Computed values

r2SCAN+SOC gives the (11-20) facet of rhombohedral CaPtAl2 in R3m (4.3 Å film) a work function Φ of 2.8 eV.
GGA-PBEsol predicts that a substitutional cobalt impurity at the rhodium site (12-fold site) in monoclinic LaSc2Rh9 in C2/m (1 in 27) has an a of 8.914 Å, a b-axis lattice constant of 5.177 Å, a lattice parameter c of 9.018 Å, an average nearest-neighbor distance at the 12-coordinate dopant site of 2.783 Å and a ΔV_atom/V_atom of -0.533 %.
HSEsol gives the (11-20) facet of trigonal GaSiO3 in P-31m (7.0 Å film) a computed minimum direct band gap of 4.626 eV.
r²SCAN gives the (100) surface of V7Ge in I4/mmm (10.5 Å film) a N(E) within ~0.2 eV of EF of 1.270 states/eV per atom.
r²SCAN predicts that the (110) surface of Hf2FeIn in P4/mmm (6.4 Å film) has a work function Φ of 4.1 eV.
optB88-vdW predicts that the (11-20) surface of Ti4CuAl3 in R3m (5.7 Å film) (remark: doubtful: it includes the strain energy of another functional's geometry) has a surface formation energy of 1.6 J/m^2.
HSE12s gives the (11-20) facet of rhombohedral PdPbF6 in R-3m (3.7 Å film) a computed minimum direct band gap of 3.914 eV.
GGA-PBEsol predicts that orthorhombic sodium cyanide in Pnma has a mean atomic volume of 26 Å³/atom.
HSE gives hexagonal Zr4GeC2S in P-6m2 (remark: doubtful: it includes the strain energy of another functional's geometry) a heat of formation of -1.2 eV/atom.
HSE predicts that a neutral gold vacancy defect (next to 7 Au, 1 Ba and 6 Pd) in monoclinic BaPd5Au7 in C2 (26-atom cell, from the pure elements) (remark: doubtful: it includes the strain energy of another functional's geometry) has a formation enthalpy of 1.0 eV.
r2SCAN+D3(BJ) predicts that a neutral titanium vacancy defect in orthorhombic TiClI2 in Cmcm (32-atom cell, from the pure elements) has a formation enthalpy of 2.8 eV.
SCAN+rVV10 gives tetragonal ScZrZn2 in P4/mmm (remark: doubtful: it includes the strain energy of another functional's geometry) a heat of formation of -0.4 eV/atom.
GGA-PBEsol predicts that In2TaNbO8 in P2 has a conduction-band effective mass of 1.14 m₀.
GGA-PBEsol gives the (010) facet of orthorhombic K2AgVS4 in Fddd (9.6 Å film) a VBM depth below vacuum of 4.8 eV.
HSE gives the (11-20) surface of Sc2C in R-3m (13.2 Å film) a computed E_gap of 0.0 eV.
PBE0 predicts that Sn substituting for Co in Ca3ScCoO6 in R-3c (1 in 4) has a computed maximum gap around the Fermi energy of 3.647 eV, a computed highest occupied to lowest unoccupied eigenvalue gap of 0.000 eV, a total spin magnetic moment of the cell of 1 Bohr magnetons and a highest spin magnetic moment among all atomic sites of 0.570 Bohr magnetons.